Simulation summary

Q: What does r²SCAN give for an O atom (bonded to 2 In and 1 Ga; 2.54 Å from the defect) at an O vacancy (charge +2; the missing O was bonded to 1 In and 2 Ga; nearest metals Ga at 1.7 Å, Ga at 2.3 Å, In at 2.5 Å, Ga at 3.0 Å and Ga at 3.2 Å) in a-InGaO (In:Ga = 1:5) (remark: such values missed their lab check; a learned potential made the glass)?
A: The ¹⁷O C_Q is 4.51 MHz and the electric field gradient asymmetry parameter is 0.67.